With rev-vdW-DF2, we obtain for tetragonal MnGe4S5 [I4, no. 79] (FM) a calculated band gap of 0.44 eV. With BEEF-vdW, we obtain for Ti2CrIr2CuGa2 [P-4m2] (P-4m2 order with 33% unlike pairs) a calculated band gap of 0.00 eV. Calculations on tetragonal Ca3HfTiO7 [I4mm, no. 107] with DD-PBE0 yield a calculated band gap of 3.57 eV. With HLE16, we obtain for rhombohedral Cd6S5Se [R3m, no. 160] a calculated band gap of 2.11 eV.